Computed values

| compound | symmetry | method | mean combined spin moment of each Mn atom and the polarization it induces [Bohr magnetons] |
|---|---|---|---|
| Mn2K2RbF7 | I4/mmm, No. 139 | r2SCAN+U | 5 |